First-principles data

1. K2TaNbO6 (Imm2): SOGGA average high-frequency dielectric constant 5.507, direction-averaged n(0) 2.347; vs lab value: KTa0.5Nb0.5O3 (alloy): refractive index = 2.275 (film, at 488 nm)
2. Pb2O3 (P2_1/c), +2% axial strain in the [100] direction: GGA-PBEsol (remark: doubtful) average high-frequency dielectric constant 7.586, direction-averaged n(0) 2.754
3. BeZnSi2SbP3 (P1): r²SCAN (remark: doubtful) average high-frequency dielectric constant 10.45, direction-averaged n(0) 3.232
4. Ti3Pt3Ge2C (I-4m2): GGA-PBEsol (remark: doubtful) average high-frequency dielectric constant 20.47, direction-averaged n(0) 4.525
5. SrO2 (Cmcm): GGA-PBEsol average high-frequency dielectric constant 2.861, direction-averaged n(0) 1.691
6. LaTeO3F (P-1): r²SCAN+D4 average high-frequency dielectric constant 3.071, direction-averaged n(0) 1.752
7. MgSb2 (Pna21): GGA-PBEsol (remark: doubtful) average high-frequency dielectric constant 10.81, direction-averaged n(0) 3.288
8. CaBi2O6 (P-31m): r²SCAN average high-frequency dielectric constant 4.288, direction-averaged n(0) 2.071
9. Cs2BaZn2Se4 (C2/m): r²SCAN average high-frequency dielectric constant 4.505, direction-averaged n(0) 2.122
10. In2AlGaSe6 (P1), pressure: 6 GPa: GGA-PBEsol (remark: doubtful) average high-frequency dielectric constant 9.445, direction-averaged n(0) 3.073
11. MgZn3STe3 (Pmm2): r²SCAN average high-frequency dielectric constant 6.604, direction-averaged n(0) 2.570
12. CsIrTe2 (R-3m), +0.75% uniaxial strain along [0001]: r²SCAN+D3(BJ)-ATM (remark: doubtful) average high-frequency dielectric constant 10.81, direction-averaged n(0) 3.289
13. KZn2AlS4 (I-42m): GGA-PBEsol average high-frequency dielectric constant 5.440, direction-averaged n(0) 2.333, refractive index difference ne − no -0.164
14. HfSi5C6 (R3), (0001) in-plane biaxial strain of +1.5%: r²SCAN+D3(BJ) average high-frequency dielectric constant 7.930, direction-averaged n(0) 2.816, refractive index difference ne − no 0.070
15. RbPbTlBr6 (P312), (11-20) in-plane biaxial strain of +0.75%: GGA-PBEsol average high-frequency dielectric constant 3.682, direction-averaged n(0) 1.919
16. NaCaLuH6 (P-6), (0001) in-plane biaxial strain of -1%: AK13 average high-frequency dielectric constant 3.385, direction-averaged n(0) 1.840, refractive index difference ne − no 0.069